{"formula": "ZnGeO3", "sg": "C2/c", "case": "+3.6% uniaxial strain along [001]", "xc": "HSE06", "calculated VBM–CBM gap [eV]": 3.98}
{"formula": "Mg1 O2 Zn1", "sg": "P3m1", "case": "ordered, space group P3m1, 50% unlike pairs", "xc": "HSE06@PBE", "calculated VBM–CBM gap [eV]": 3.47, "experiment": "Mg0.5Zn0.5O (alloy): band gap = 4.5 eV (film, metastable solid solution)"}